When a neutral vacancy on the Au sublattice in AuPd (Pmma) (gold-rich, 32 atoms/cell) is calculated with PET-OMAD-S (machine-learned potential), the E_form is 1.63 eV.
We ran optB86b-vdW on CuPd2Sn (Pmmm) and found that its electronic density of states near the Fermi level (within about 0.4 eV) is 0.464 states/eV per atom.
We ran r2SCAN+D3(BJ) on PRbS3 (Immm) and found that its cell volume per atom is 26.7 Å³/atom.
When AuCo3Sn2 (P-3m1) is calculated with r2SCAN+rVV10, the electronic density of states near the Fermi level (within about 0.2 eV) is 0.469 states/eV per atom, the spin polarisation near the Fermi level is -31.83 % and the largest single-site spin moment (m_max) is 1.252 μB.
We ran rev-vdW-DF2 on SiAsS (P-1) and found that its electron effective mass is 0.43 m0.
When BaSc2As2 (I4/mmm) is calculated with vdW-DF-cx, the electronic density of states near the Fermi level (within about 0.2 eV) is 1.000 states/eV per atom.
We ran GGA-PBEsol on CdGeK2O4 (I-4) and found that its C33 is 42.90 GPa, its C44 is 26.33 GPa, its Poisson's ratio νH in the Hill approximation is 0.364, its vL (polycrystal) is 4.136 km s⁻¹, its polycrystalline shear wave velocity is 1.915 km s⁻¹ and its Debye temperature from elastic constants is 252.0 K.
When a Bi-on-Sb substitution in CuSSb (Pnma) (1 out of 8) is calculated with rMS-RPBEl, the theoretical energy gap between occupied and unoccupied states is 0.046 eV.
We ran optPBE-vdW on Co3Fe4 (I4/mmm) and found that its magnetic moment is 2.26 μ_B/atom.
We ran GGA-PBEsol on neutral N in an interstitial position in NiPd12Sn3 (P4/mmm) (32-atom host supercell) and found that its electronic density of states near the Fermi level (within about 0.4 eV) is 0.707 states/eV per atom.
When CoGe3Ti4 (101) (I4/mcm) (film thickness 6.6 Å) is calculated with r²SCAN, the work function is 3.96 eV.
We ran HSE on an Au-on-Zn substitution (4-fold site) in GaPt4Sr2Zn3 (C222) (1 out of 9) and found that its substitution energy is 0.72 eV.
When Co substituting for Al (6-fold site) in Nb6Al7 (R-3m) (1 in 28) is calculated with r²SCAN, the substitution energy is -0.65 eV.
We ran HSE on a neutral Pt antisite on the Bi site (next to 1 Bi and 3 Pd) in Bi8Pd3Pt (R-3) (24-atom host supercell) and found that its electronic density of states near the Fermi level (within about 0.4 eV) is 0.400 states/eV per atom.
We ran GW (G₀W₀@r2SCAN) on AgAlGeSe4 (I-4) and found that its theoretical largest energy gap near the Fermi level is 2.492 eV and its theoretical energy gap between occupied and unoccupied states is 2.492 eV. As measured, AgAlGeSe4 (phase not stated) has a band gap of 2.02 eV.
We ran r2SCAN+D3(BJ) on a neutral vacancy on the Te sublattice (6-fold site) in Bi2S3Sb2Te3 (C2/m) (30-atom cell, chemical potentials of the pure elements) and found that its E_form is 1.74 eV.
When SeTe (001) (P212121) (film thickness 11.2 Å) is calculated with HSE (remark: doubtful: this k-mesh is coarse for a metal), the electron affinity χ is 3.89 eV.
When Ga6La2Ni (Fm-3m) is calculated with r2SCAN+rVV10, the theoretical band gap Eg is 0.00 eV.
We ran r²SCAN on a neutral Si-on-Ni antisite (site 3 of 4) in TaNi9Si2 (P4/mmm) (48-atom cell) and found that its electronic density of states near the Fermi level (within about 0.4 eV) is 0.537 states/eV per atom.
We ran PBEsol+D3 on a neutral Tl antisite on the Na site (site 2 of 2) in AgF6Na2Tl (R3) (30-atom cell, chemical potentials of the pure elements) (remark: doubtful: it includes the strain energy of another functional's geometry) and found that its E_form is 2.17 eV.
We ran SOGGA on a Cd-on-Mg substitution in CuMgNiY (F-43m) (1 out of 8) and found that its electronic density of states near the Fermi level (within about 0.4 eV) is 0.665 states/eV per atom.
When a (010) film of TlF (about 9 Å thick, with K for the outermost Tl) is calculated with HSEsol, the electron affinity χ is 0.97 eV.
When Nb2Ti3 (I4/mmm) is calculated with TM, the electronic density of states near the Fermi level (within about 0.2 eV) is 1.728 states/eV per atom.
When Ir substituting for Rh in RhTe6I3 (R-3c) (1 in 4) is calculated with rev-vdW-DF2, the substitution energy is 0.36 eV.